Computed values

GeAsSe (C2/m) | optB86b-vdW (remark: doubtful: it includes the strain energy of another functional's geometry) | energy of formation -0.08 eV per atom
NbCoAl (Amm2), neutral Co-on-Nb antisite (CoNb) (next to 5 Al, 7 Co and 4 Nb), 36-atom cell, from the pure elements | GGA-PBEsol | defect formation energy 0.85 eV
CsKNH5 (Cm) | PET-MAD-S 1.6 (machine-learned potential) | bulk modulus 10 GPa
La4Ni6Pt2SiGe7 (I-42m) | HSE | density of states within about 0.4 eV of the Fermi level 0.438 states/eV per atom | energy of mixing from La2Ni3PtGe4 and La2Ni3PtSi4 in the P-4m2 structure 1.729 meV/atom
ordered Zn0.75Cd0.25Se (Amm2) | GGA-PBEsol | onset of strong absorption (10 per μm) 2.748 eV | refractive index at 193 nm 2.164 | extinction coefficient at 193 nm 2.071
Ni5Ag3 (Cmmm) | N12 | volume 12.9 Å³ per atom
Sn3Pt2S10 (C2/m) | r²SCAN+rVV10 | mean electron mass 0.71 electron masses
La5SiTe4(110) (I4/m), 14.2 Å film | HSE | calculated band gap 0.00 eV
Fe3Co3Ni(110) (I4mm), 8.7 Å film | r²SCAN | surface energy 2.49 J/m²
ZrS2(100) (P2_1/m), 4.8 Å film | r²SCAN+rVV10 | calculated band gap 1.20 eV [observed: bulk ZrS2 (phase not stated): band gap 1.7 eV (bulk)]
Ir3RhAl4 (I4/mmm), (100) surface, 6.3 Å film | HSE12 | work function 4.99 eV
InGaAl3As5 (Cm), neutral Cu interstitial (Cu_{i}), 30-atom cell, from the pure elements | r²SCAN+rVV10 (remark: doubtful: it includes the strain energy of another functional's geometry) | defect formation energy 2.22 eV